Calculated properties

We ran r2SCAN meta-GGA on an O vacancy occupied by a single H atom in a-InGaZnO4 (+1 charge state, H–Ga and H–Zn bond lengths 1.63 and 1.85 Å, shortest H···O distance 2.71 Å) (remark: a learned potential made the glass; this method's wavenumbers just missed their lab check) and found that its highest harmonic vibrational frequency of H is 1588 cm⁻¹ and its Bader charge of the hydrogen atom is -0.44 e.